[hybrid DFT (HSE06)] Sr2GaPO6 (Fm-3m): calculated minimum direct band gap = 2.894 eV
[BEEF-vdW] MgYAu4 (F-43m): lowest optical phonon frequency at Γ (imaginary shown as negative) = -35.28 cm⁻¹
[DFT (PBEsol)] MgGe4O9 (C2): reciprocal of the direction-averaged inverse hole effective mass = 5.002 m_0
[DFT (r2SCAN)] CdPbPAs (I2_12_12_1): E_f = -0.02 eV per atom
[DFT (PBEsol)] NaBiSn2O6 (Imm2) (remark: without LO-TO splitting): highest optical phonon frequency at Γ = 704 cm⁻¹
[DFT (LDA)] Y2Ga (I4/mmm): volume = 24.5 Å³ per atom
[r2SCAN+D3(BJ)-ATM] BaBiAsB2O7 (R3): electron effective mass m* = 0.72 m_0
[GW (G0W0 from PBE)] Li3Sb (Fm-3m), +1% equibiaxial strain in (001): calculated band-gap energy = 1.33 eV [experimental value: unstrained Li3Sb (β, Fm-3m): band gap = 1.25 eV]
[DFT (PBEsol)] ordered CuS0.5Te0.5 (P-4m2), +0.8% equibiaxial strain in (100): calculated band-gap energy = 0.00 eV
[DFT (PBEsol)] Na2Li2ZrO4 (C2/m): static εr = 11.2
[DFT (r2SCAN)] KSrRhH6 (F-43m): static εr = 7.9
[DFT (LDA)] ScAu4Al (F-43m): volume = 18.0 Å³ per atom
[DFT (r2SCAN)] Ac2YTl3Te6 (C2/m), -1% equibiaxial strain in (010): energy relative to the unstrained structure = 1.410 meV/atom, average in-plane normal stress (+ tensile, − compressive) = -0.592 GPa
[DFT (r2SCAN)] MgHfRhGa (F-43m): E_f = -0.56 eV per atom
[DFT (LDA)] FePdPt2 (P4/mmm), +0.75% uniaxial strain along [110]: average DOS within approximately ±0.2 eV of the Fermi level = 1.210 states/eV per atom, max. atomic spin moment ms = 3.077 Bohr magnetons
[DFT (r2SCAN)] In4SbAsBi2 (I-4): volume = 35.0 Å³ per atom